* adsorbate-free Cu(111) against model SiOCH (methylated a-SiO₂, 2.8 Si-bound CH₃ and 1.4 OH per square nanometre), initial uptake of bis(cyclopentadienyl)ruthenium after the inhibitor butylphosphonic acid (100 Pa; a full layer wherever it stays), precursor at 10 Pa: transition-state theory on r²SCAN+rVV10 (no better than guessing on published processes) (remark: this method missed its lab check on sticking probabilities; first steps on ideal surfaces, not a film's selectivity; one patch of a glass that a learned potential made; the slab may have a lower form; this approach missed its lab check on selectivity; uptake on Cu(111) is rough) log10 of the uptake rate on Cu(111) over that on SiOCH (150 °C) -28.6, log10 of the uptake rate on Cu(111) over that on SiOCH (250 °C) -23.0, log10 of the uptake rate on Cu(111) over that on SiOCH (350 °C) -19.2